DFT results

[PBEsol] LaZn2 [P6/mmm], +0.75% shear strain between [1-100] and [0001]: D(E) averaged from about 0.2 eV below to about 0.2 eV above E_F = 0.825 states/eV per atom, average band velocity magnitude at E_F = 4.038 10⁵ m/s, E_strain = 0.079 meV atom⁻¹, tangential stress = 0.166 GPa
[AM05] TiTaN2 [P4/mmm, tetragonal], (001)-plane biaxial strain: +3%: D(E) averaged from about 0.2 eV below to about 0.2 eV above E_F = 0.461 states/eV per atom, E_strain = 39.66 meV atom⁻¹, mean in-plane normal stress in the tension-positive convention = 20.36 GPa
[LDA] AuAl [Cmmm]: D(E) averaged from about 0.2 eV below to about 0.2 eV above E_F = 0.209 states/eV per atom, average band velocity magnitude at E_F = 12.83 10⁵ m/s
[PBEsol] Sn2CGe [R3m, rhombohedral]: D(E) averaged from about 0.2 eV below to about 0.2 eV above E_F = 0.200 states/eV per atom, average band velocity magnitude at E_F = 4.360 10⁵ m/s